Computed values

compound, case, functional, remark, harmonic wavenumber (intensity-weighted mean) [cm-1], harmonic wavenumber with D in place of H [cm-1]
Si(001)-(2×1):H surface (termination intact outside the sites involved), "band of the Si-Cl stretch of Cl bonded to Si (2 modes per cell) at the reacting site after the step SiH2Cl2(g) → SiH2Cl* + Cl* (at the two atoms of one dimer (bare Si and bare Ge)), cell area 2.4 nm²", r2SCAN+rVV10, the product may have lower forms, 542, 529